rev-vdW-DF2 gives the reaction Ni(iPr-amd)2* → Ni(iPr-amd)* + iPr-amd* on Ni/Si-terminated NiSi(111) precovered with 3.9 Cl per nm² (1.54 nm² cell, iPr-amd: N,N'-diisopropylacetamidinate) (remark: this method missed its lab check on clean surfaces' barriers; the surface itself rearranges; the layer rearranges into a higher form than its reference, and a lower one may exist; an adsorbed state may be short-lived; the saddle has no imaginary mode on a rigid slab; the search may have missed a lower arrangement of the layer) an activation barrier from the adsorbed reactant of 0.37 eV.

harmonic transition-state theory on rev-vdW-DF2 gives the fragmentation of surface-bound Co(CH2CHCH2)(CO)3 into Co(CH2CHCH2)(CO)2 and CO adsorbates on Si-terminated CoSi2(111) after preadsorption of 6.1 × 10¹⁴ Co atoms/cm² (1.49 nm² cell) (remark: this method missed its lab check on clean surfaces' barriers; a bond is so stretched that an adsorbate may be little more than its pieces; the barrier may be far too high, as the path may not begin at the reactant's lowest pose; may be too fast, as any rise to the separated fragments isn't counted) a log10 of the forward rate constant in s⁻¹ (200 °C) of 6.7, a log10 of the forward rate constant in s⁻¹ (300 °C) of 7.6 and a log10 of the forward rate constant in s⁻¹ (400 °C) of 8.3.

r2SCAN meta-GGA predicts that an In atom (bonded to 6 O; 3.80 Å from the defect) at an O vacancy holding one H (charge +1; as H on metal; the missing O was bonded to 2 In, 1 Ga and 1 Zn; nearest metals Ga at 1.6 Å, Zn at 2.1 Å, In at 2.4 Å, In at 2.5 Å and Ga at 3.2 Å) in amorphous phase of In-Ga-Zn-O with 4:1:1 cation stoichiometry (remark: not checked against measurements; a learned potential made the glass; without the cell's charged background, about 0.2 eV higher per unit of positive charge; with the core hole its sign may differ) has an initial-state In 1s binding-energy shift (relative to its element's mean in the defect-free film) of 0.38 eV and an initial-state In 1s binding-energy shift (relative to the same atom without the defect) of -0.13 eV.

HSE06 hybrid DFT gives Zr on Hf's site next to a vacancy of O in HfO2 (Pca21) (charge +1, spin 1/2, on the O site with 3 Hf at a mean 2.10 Å, about C1 symmetry, nucleus: O with 3 Hf at 2.05 to 2.14 Å, 3.2 Å from the atom with the most spin) (remark: the electron may be partly the host's own) an isotropic ¹⁷O hyperfine coupling a of -12.3 MHz, an axial ¹⁷O hyperfine coupling b (A∥ = a + 2b) of -3.82 MHz, a quadrupole coupling eQVzz/h of ¹⁷O of 1.34 MHz, a field-gradient asymmetry η of 0.78, a net spin on the atom (in its Voronoi cell) of 0.047 electrons and a net s spin on the atom (in its PAW sphere) of 0.001 electrons.

DFT (PBEsol) predicts that perovskite-type SrTiO3 in which barium replaces 4 of the strontium atoms and hafnium replaces 4 of the titanium atoms in 8 formula units (one quasi-random cell, stress-free, space group Cc, pseudocubic axes a ≤ b ≤ c) (remark: not checked against measurements; omits the quantum motion that keeps real SrTiO3 non-polar; includes local shifts around the defects) has a mean polar displacement of Ti along a of 0.069 Å, a mean polar displacement of Ti along b of 0.097 Å, a mean polar displacement of Ti along c of 0.097 Å and an ionic polarization from formal charges of 13.2 μC/cm².

PBEsol ΔSCF on r2SCAN geometries predicts that an O atom (bonded to 1 Hf at 1.98 Å and 3 Ta at 2.06 to 2.49 Å; 1.1 Å from the defect's centre; 1.2 Å outside the electrode's outer plane) at an N vacancy (0.3 Å outside the electrode's outer plane) in a stack of sandwich of non-crystalline HfO2 between TaN(001) slabs (oxygen content raised by 4.8 atoms per nm²) (remark: atoms' shifts narrowly missed their lab check; one small model of the interface; the stack has a lower, rebuilt form; includes a wider rearrangement of the stack; atoms move off their sites) has a core-level O 1s binding-energy shift (relative to the same atom without the defect) of 0.88 eV, an initial-state part of the O 1s shift (relative to the same atom without the defect) of 1.21 eV and a final-state (screening) part of the O 1s shift (relative to the same atom without the defect) of -0.33 eV.

r2SCAN on HSE06 geometries gives a Be dopant on a Ga site adjacent to an As-site vacancy (Be_Ga–V_As) in As1 Ga1 (charge +1, spin 1/2, about Cs symmetry, nucleus: Ga with 3 As at 2.40 to 2.41 Å, 4.22 Å from the atom with the most spin, mean of 2 alike) (remark: this charge is never the stable one) a net spin on the atom (in its Voronoi cell) of 0.094 electrons.

PBEsol on r2SCAN+rVV10 geometries predicts that a substrate-free ZrO2 film 6 cation layers thick, cut parallel to the (101) plane of the tetragonal P42/nmc crystal (indexed on a 3.6 × 3.6 × 5.2 Å cell, bare, doped with 1 N for O and 1 F for O per 45 Å² cell, dopants in the second cation layer) (remark: the same calculation in r2SCAN+rVV10 missed its lab check) has a segregation energy from the film's middle (negative if favorable) of -0.142 eV per N.